* gaseous ZnCl(OPh), name: chloro(phenoxo)zinc: ωB97M-V//ωB97X-D3(BJ) carbon 2p content of the orbital vacated by vertical electron removal 74 %, oxygen 2p content of the orbital vacated by vertical electron removal 22 %, RMS radius of the orbital vacated by vertical ionization 2.0 Å
* gaseous CFCl2, name: dichlorofluoromethyl radical: ωB97M-V//ωB97X-D3(BJ) carbon 2p content of the orbital vacated by vertical electron removal 42 %, chlorine 3p content of the orbital vacated by vertical electron removal 34 %, fluorine 2p content of the orbital vacated by vertical electron removal 9 %, carbon 2s content of the orbital vacated by vertical electron removal 9 %, portion of the vertically ionised orbital falling outside the shells occupied in the free atoms 5 %, RMS radius of the orbital vacated by vertical ionization 1.6 Å
* gaseous HfCpCl3, name: trichloro(cyclopentadienyl)hafnium: ωB97M-V//ωB97X-D3(BJ) carbon 2p content of the orbital vacated by vertical electron removal 74 %, chlorine 3p content of the orbital vacated by vertical electron removal 18 %, hafnium 5d content of the orbital vacated by vertical electron removal 6 %, RMS radius of the orbital vacated by vertical ionization 2.1 Å
* gaseous IrCp(CO)(NCMe), name: (acetonitrile)(carbonyl)(cyclopentadienyl)iridium: ωB97M-V//ωB97X-D3(BJ) carbon 2p content of the orbital vacated by vertical electron removal 49 %, iridium 5d content of the orbital vacated by vertical electron removal 41 %, oxygen 2p content of the orbital vacated by vertical electron removal 6 %, RMS radius of the orbital vacated by vertical ionization 2.1 Å
* gaseous Rh(MeCp)(C2H4)2, name: bis(ethylene)(methylcyclopentadienyl)rhodium: ωB97M-V//ωB97X-D3(BJ) carbon 2p content of the orbital vacated by vertical electron removal 73 %, rhodium 4d content of the orbital vacated by vertical electron removal 22 %, RMS radius of the orbital vacated by vertical ionization 2.1 Å
* gaseous ZrCp2Cl2, name: dichlorobis(cyclopentadienyl)zirconium: ωB97M-V//ωB97X-D3(BJ) carbon 2p content of the orbital vacated by vertical electron removal 72 %, chlorine 3p content of the orbital vacated by vertical electron removal 20 %, zirconium 4d content of the orbital vacated by vertical electron removal 6 %, RMS radius of the orbital vacated by vertical ionization 2.6 Å
* gaseous SnCp(OH), name: (cyclopentadienyl)(hydroxo)tin: ωB97M-V//ωB97X-D3(BJ) carbon 2p content of the orbital vacated by vertical electron removal 88 %, tin 5p content of the orbital vacated by vertical electron removal 8 %, RMS radius of the orbital vacated by vertical ionization 1.8 Å
* gaseous Ti(vinyl)Cl3, name: trichloro(vinyl)titanium: ωB97M-V//ωB97X-D3(BJ) carbon 2p content of the orbital vacated by vertical electron removal 83 %, chlorine 3p content of the orbital vacated by vertical electron removal 11 %, portion of the vertically ionised orbital falling outside the shells occupied in the free atoms 4 %, RMS radius of the orbital vacated by vertical ionization 1.7 Å
* gaseous InMe3(NCMe), name: (acetonitrile)trimethylindium: ωB97M-V//ωB97X-D3(BJ) carbon 2p content of the orbital vacated by vertical electron removal 76 %, indium 5p content of the orbital vacated by vertical electron removal 10 %, hydrogen 1s content of the orbital vacated by vertical electron removal 5 %, carbon 2s content of the orbital vacated by vertical electron removal 5 %, RMS radius of the orbital vacated by vertical ionization 2.1 Å
* gaseous SrCp2, name: bis(cyclopentadienyl)strontium: ωB97M-V//ωB97X-D3(BJ) carbon 2p content of the orbital vacated by vertical electron removal 98 %, RMS radius of the orbital vacated by vertical ionization 2.6 Å
* gaseous Si(allyl)(OMe)3, name: (allyl)trimethoxysilane: ωB97M-V//ωB97X-D3(BJ) carbon 2p content of the orbital vacated by vertical electron removal 81 %, oxygen 2p content of the orbital vacated by vertical electron removal 8 %, hydrogen 1s content of the orbital vacated by vertical electron removal 5 %, RMS radius of the orbital vacated by vertical ionization 1.9 Å
* gaseous CH2Br, name: bromomethyl radical: ωB97M-V//ωB97X-D3(BJ) carbon 2p content of the orbital vacated by vertical electron removal 72 %, bromine 4p content of the orbital vacated by vertical electron removal 26 %, RMS radius of the orbital vacated by vertical ionization 1.5 Å
* gaseous AlMe3(thf), name: trimethyl(tetrahydrofuran)aluminium: ωB97M-V//ωB97X-D3(BJ) carbon 2p content of the orbital vacated by vertical electron removal 76 %, aluminum 3p content of the orbital vacated by vertical electron removal 8 %, hydrogen 1s content of the orbital vacated by vertical electron removal 6 %, carbon 2s content of the orbital vacated by vertical electron removal 6 %, RMS radius of the orbital vacated by vertical ionization 2.0 Å
* gaseous CF2Br, name: bromodifluoromethyl radical: ωB97M-V//ωB97X-D3(BJ) carbon 2p content of the orbital vacated by vertical electron removal 39 %, bromine 4p content of the orbital vacated by vertical electron removal 24 %, fluorine 2p content of the orbital vacated by vertical electron removal 19 %, carbon 2s content of the orbital vacated by vertical electron removal 13 %, portion of the vertically ionised orbital falling outside the shells occupied in the free atoms 5 %, RMS radius of the orbital vacated by vertical ionization 1.5 Å
* gaseous ZnMeCl, name: chloro(methyl)zinc: ωB97M-V//ωB97X-D3(BJ) carbon 2p content of the orbital vacated by vertical electron removal 63 %, chlorine 3p content of the orbital vacated by vertical electron removal 20 %, zinc 4s content of the orbital vacated by vertical electron removal 8 %, portion of the vertically ionised orbital falling outside the shells occupied in the free atoms 5 %, RMS radius of the orbital vacated by vertical ionization 1.9 Å
* gaseous NiMe2, name: dimethylnickel: ωB97M-V//ωB97X-D3(BJ) (remark: a ground state's spin is unsure; spin-contaminated) carbon 2p content of the orbital vacated by vertical electron removal 81 %, nickel 3d content of the orbital vacated by vertical electron removal 6 %, carbon 2s content of the orbital vacated by vertical electron removal 6 %, portion of the vertically ionised orbital falling outside the shells occupied in the free atoms 5 %, RMS radius of the orbital vacated by vertical ionization 2.0 Å
* gaseous OPh, name: phenoxyl radical: ωB97M-V//ωB97X-D3(BJ) carbon 2p content of the orbital vacated by vertical electron removal 73 %, oxygen 2p content of the orbital vacated by vertical electron removal 26 %, RMS radius of the orbital vacated by vertical ionization 2.0 Å
* gaseous cyclohexene: ωB97M-V//ωB97X-D3(BJ) carbon 2p content of the orbital vacated by vertical electron removal 86 %, hydrogen 1s content of the orbital vacated by vertical electron removal 13 %, RMS radius of the orbital vacated by vertical ionization 1.6 Å
* gaseous ScMe3, name: trimethylscandium: ωB97M-V//ωB97X-D3(BJ) carbon 2p content of the orbital vacated by vertical electron removal 76 %, scandium 3d content of the orbital vacated by vertical electron removal 11 %, carbon 2s content of the orbital vacated by vertical electron removal 5 %, RMS radius of the orbital vacated by vertical ionization 2.0 Å
* gaseous HfCpBr3, name: tribromo(cyclopentadienyl)hafnium: ωB97M-V//ωB97X-D3(BJ) carbon 2p content of the orbital vacated by vertical electron removal 56 %, bromine 4p content of the orbital vacated by vertical electron removal 39 %, RMS radius of the orbital vacated by vertical ionization 2.5 Å
* gaseous PtMe3, name: trimethylplatinum: ωB97M-V//ωB97X-D3(BJ) carbon 2p content of the orbital vacated by vertical electron removal 52 %, platinum 5d content of the orbital vacated by vertical electron removal 35 %, carbon 2s content of the orbital vacated by vertical electron removal 5 %, RMS radius of the orbital vacated by vertical ionization 1.9 Å
* gaseous Nb(O)Me3, name: trimethyloxoniobium: ωB97M-V//ωB97X-D3(BJ) carbon 2p content of the orbital vacated by vertical electron removal 61 %, niobium 4d content of the orbital vacated by vertical electron removal 22 %, oxygen 2p content of the orbital vacated by vertical electron removal 8 %, RMS radius of the orbital vacated by vertical ionization 1.9 Å
* gaseous SiEt4, name: tetraethylsilane: ωB97M-V//ωB97X-D3(BJ) carbon 2p content of the orbital vacated by vertical electron removal 65 %, silicon 3p content of the orbital vacated by vertical electron removal 16 %, hydrogen 1s content of the orbital vacated by vertical electron removal 14 %, RMS radius of the orbital vacated by vertical ionization 2.3 Å
* gaseous TaCl5(py), name: pentachloro(pyridine)tantalum: ωB97M-V//ωB97X-D3(BJ) carbon 2p content of the orbital vacated by vertical electron removal 86 %, chlorine 3p content of the orbital vacated by vertical electron removal 12 %, RMS radius of the orbital vacated by vertical ionization 2.1 Å
* gaseous CF3, name: trifluoromethyl radical: ωB97M-V//ωB97X-D3(BJ) carbon 2p content of the orbital vacated by vertical electron removal 37 %, fluorine 2p content of the orbital vacated by vertical electron removal 36 %, carbon 2s content of the orbital vacated by vertical electron removal 20 %, portion of the vertically ionised orbital falling outside the shells occupied in the free atoms 6 %, RMS radius of the orbital vacated by vertical ionization 1.2 Å
* gaseous HfCp2Cl2, name: dichlorobis(cyclopentadienyl)hafnium: ωB97M-V//ωB97X-D3(BJ) carbon 2p content of the orbital vacated by vertical electron removal 74 %, chlorine 3p content of the orbital vacated by vertical electron removal 19 %, hafnium 5d content of the orbital vacated by vertical electron removal 5 %, RMS radius of the orbital vacated by vertical ionization 2.6 Å
* gaseous Ga(C5Me5)Me, name: methyl(pentamethylcyclopentadienyl)gallium: ωB97M-V//ωB97X-D3(BJ) carbon 2p content of the orbital vacated by vertical electron removal 37 %, gallium 4s content of the orbital vacated by vertical electron removal 33 %, gallium 4p content of the orbital vacated by vertical electron removal 19 %, carbon 2s content of the orbital vacated by vertical electron removal 4 %, RMS radius of the orbital vacated by vertical ionization 2.2 Å
* gaseous CBr3, name: tribromomethyl radical: ωB97M-V//ωB97X-D3(BJ) carbon 2p content of the orbital vacated by vertical electron removal 47 %, bromine 4p content of the orbital vacated by vertical electron removal 46 %, RMS radius of the orbital vacated by vertical ionization 1.8 Å
* gaseous EtCp, name: ethylcyclopentadienyl radical: ωB97M-V//ωB97X-D3(BJ) (remark: spin-contaminated) carbon 2p content of the orbital vacated by vertical electron removal 94 %, hydrogen 1s content of the orbital vacated by vertical electron removal 5 %, RMS radius of the orbital vacated by vertical ionization 1.8 Å
* gaseous HCO, name: formyl radical: ωB97M-V//ωB97X-D3(BJ) carbon 2p content of the orbital vacated by vertical electron removal 41 %, oxygen 2p content of the orbital vacated by vertical electron removal 32 %, carbon 2s content of the orbital vacated by vertical electron removal 13 %, hydrogen 1s content of the orbital vacated by vertical electron removal 10 %, RMS radius of the orbital vacated by vertical ionization 1.3 Å
* gaseous CFClBr, name: bromochlorofluoromethyl radical: ωB97M-V//ωB97X-D3(BJ) carbon 2p content of the orbital vacated by vertical electron removal 42 %, bromine 4p content of the orbital vacated by vertical electron removal 19 %, chlorine 3p content of the orbital vacated by vertical electron removal 16 %, fluorine 2p content of the orbital vacated by vertical electron removal 9 %, carbon 2s content of the orbital vacated by vertical electron removal 9 %, portion of the vertically ionised orbital falling outside the shells occupied in the free atoms 5 %
* gaseous SiMe3Et, name: ethyltrimethylsilane: ωB97M-V//ωB97X-D3(BJ) carbon 2p content of the orbital vacated by vertical electron removal 64 %, hydrogen 1s content of the orbital vacated by vertical electron removal 16 %, silicon 3p content of the orbital vacated by vertical electron removal 15 %, RMS radius of the orbital vacated by vertical ionization 1.9 Å